| Formula | System | Functional | Remark | ¹⁷O quadrupolar coupling constant C_Q [MHz] |
|---|---|---|---|---|
| amorphous InGaZnO4 | O atom (bonded to 1 In and 2 Ga at 1.86 to 2.21 Å), defect-free, quenched sample 8 | LAK on r2SCAN geometries | such values missed their lab check; a learned potential made the glass | -3.45 |